Simulation summary

Within r2SCAN+rVV10, Ag2HgCl4 (Cmmm) is found to have a density of 5.64 g/cm³, an energy above competing phases of 15 meV/atom and a cohesive energy of 2.49 eV/atom.
Within HSEsol, Ge17Si3Se36S4 (P222) is found to have a computed band gap of 1.9 eV.
Ga₂MgGeN₄ (I4̄2m, tetragonal) was studied in HSE06, where its energy of formation equals -0.6 eV/atom.
Hg2Mo2As3PSe4 (Pm) was studied in DD-RSH-CAM with spin-orbit coupling, where its computed excess of the least direct gap over the band gap by DD-RSH-CAM equals 0.05 eV.
CuSrAsF (P4/nmm, tetragonal) was studied in r2SCAN+rVV10, where its computed band gap equals 0.0 eV.
InHgAgSe₃ (C222₁, orthorhombic) (temperature: 600, bands: hse06, carriers: electrons, doping: 19) was studied in strained cells' stresses (r2SCAN+rVV10), where its longitudinal modulus, as AMSET was given it equals 55 GPa.
Sn₇Ga (P4̄3m, cubic) was studied in r²SCAN, where its resistivity at 300 K of a square wire 8 nm wide in r2SCAN equals 67.5 μΩ cm.
Within r2SCAN+rVV10, PbCaSrSe₃ (I4mm, tetragonal) is found to have a shear modulus of 30 GPa and a Young's modulus of 75 GPa.
Ta₃YN₆ (P2₁/m, monoclinic) was studied in Boltzmann equation in r2SCAN, where its share of the lattice thermal conductivity that is tunnelling between modes at 300 K by the Boltzmann equation in r2SCAN equals 27.86 %, its ratio of the best direction's lattice thermal conductivity to the worst's at 300 K by the Boltzmann equation in r2SCAN equals 3.16, its lattice thermal conductivity in its worst direction at 300 K by the Boltzmann equation in r2SCAN equals 1.54 W/(m K), its mean width of the phonons, as a share of their frequency, at 300 K by the Boltzmann equation in r2SCAN equals 5.22 % and its mean lattice thermal conductivity at 300 K by the Boltzmann equation in r2SCAN equals 2.73 W/(m K).
V5MoN6 (P-62m) was studied in r²SCAN, where its computed band gap equals 0.0 eV.
Na3Li2Cu3Ti4O12 (C2/m) was studied in r2SCAN+U, where its net moment equals 0.0 μB/atom.
NbAlBe₂O₆ (R3̄, rhombohedral) (temperature: 600) was studied in r²SCAN, where its lattice thermal conductivity along c at 600 K by the Boltzmann equation in r2SCAN equals 6.19 W/(m K).